DFT results

- rubidium titanium bromide (Rb2TiBr6) [Fm-3m, no. 225]: MS1 atomic volume 34.5 Å³ per atom
- lanthanum molybdenum nitride (LaMoN3) [Pmc2_1, no. 26]: SevenNet-l3i5 (machine-learned potential) VRH shear modulus G 34.99 GPa, Young's modulus E in the Hill approximation 92.43 GPa, maximum zone-centre vibrational frequency of the computational cell 822.6 cm^-1, Poisson's ratio ν_H in the Hill approximation 0.321, longitudinal sound velocity v_l (polycrystalline) 4.582 km s⁻¹, polycrystalline transverse sound velocity 2.354 km s⁻¹